DFT results

ZnGeO2 [C2/m] (at 1.5 GPa) was studied in rev-vdW-DF2, where its longest distance from Zn to its first shell of neighbours equals 2.235 Å and its change in volume equals -1.946 %.

Within PBE, ordered Mg0.75Zn0.25O [Cmmm] (under uniaxial strain of -2.4% in the [010] direction) is found to have a longest distance from Zn to its first shell of neighbours of 2.188 Å and a mean transverse strain of 0.787 %.

Within PBE, BeZn3Te4 [Cm] (under uniaxial strain of +3% in the [001] direction) is found to have a longest distance from Zn to its first shell of neighbours of 2.712 Å and a mean transverse strain of -0.722 %.

Within PBEsol, gamma-Zn3P2O8 (under uniaxial strain of +2% in the [010] direction) is found to have a longest distance from Zn to its first shell of neighbours of 2.273 Å and a mean transverse strain of -0.673 %.

Mg3CdZn2O6 [Cm] (under uniaxial strain of -3% in the [010] direction) was studied in PBEsol, where its longest distance from Zn to its first shell of neighbours equals 1.996 Å and its mean transverse strain equals 1.046 %.